At the r2SCAN+rVV10 level, monoclinic AgSn₅Te₆ in C2/m shows a nearest-neighbour bond length d(Ag–Te) of 3.02 Å and a nearest-neighbour bond length d(Sn–Te) of 3.09 Å.

At the r2SCAN+U+rVV10 level, monoclinic Na₂MnNpCl₈ in P2/m shows a nearest-neighbour bond length d(Mn–Cl) of 2.39 Å, a nearest-neighbour bond length d(Np–Cl) of 2.59 Å and a nearest-neighbour bond length d(Na–Cl) of 2.68 Å.

According to DFT (r2SCAN), ZrNi4Ga3 in R-3m has a nearest-neighbour bond length d(Ni–Ga) of 2.33 Å and a nearest-neighbour bond length d(Zr–Ni) of 2.75 Å.

At the r2SCAN+rVV10 level, tetragonal K₂PCl₅ in I4mm shows a nearest-neighbour bond length d(P–Cl) of 2.06 Å and a nearest-neighbour bond length d(K–Cl) of 3.29 Å.

According to DFT (r2SCAN), hexagonal Hf₃NiPt₂Al₃ in P6̄2m has a nearest-neighbour bond length d(Ni–Al) of 2.46 Å, a nearest-neighbour bond length d(Pt–Al) of 2.72 Å and a nearest-neighbour bond length d(Hf–Pt) of 2.78 Å.

According to DFT (r2SCAN), Tl4As2O7 in P-3m1 has a nearest-neighbour bond length d(As–O) of 1.67 Å and a nearest-neighbour bond length d(Tl–O) of 2.48 Å.

According to r2SCAN+U, monoclinic K₃Pu(PO₄)₂ in P2₁/m has a nearest-neighbour bond length d(P–O) of 1.52 Å, a nearest-neighbour bond length d(Pu–O) of 2.36 Å and a nearest-neighbour bond length d(K–O) of 2.65 Å.

According to DFT (r2SCAN), hexagonal LaAgSn in P6̄m2 has a nearest-neighbour bond length d(Ag–Sn) of 2.78 Å, a nearest-neighbour bond length d(La–Ag) of 3.35 Å and a nearest-neighbour bond length d(La–Sn) of 3.40 Å.

According to DFT (r2SCAN), Sc2PtGa in P21/m has a nearest-neighbour bond length d(Sc–Pt) of 2.67 Å and a nearest-neighbour bond length d(Pt–Ga) of 2.77 Å.

According to r2SCAN+rVV10, rhombohedral Sr₂SbI in R3̄m has a nearest-neighbour bond length d(Sr–Sb) of 3.24 Å and a nearest-neighbour bond length d(Sr–I) of 3.57 Å.

According to r2SCAN+rVV10, monoclinic Cs₃RhI₆ in C2/m has a nearest-neighbour bond length d(Rh–I) of 2.69 Å and a nearest-neighbour bond length d(Cs–I) of 3.63 Å.

At the r2SCAN+rVV10 level, BaAl2Te4 in I4/m shows a nearest-neighbour bond length d(Al–Te) of 2.63 Å and a nearest-neighbour bond length d(Ba–Te) of 3.55 Å.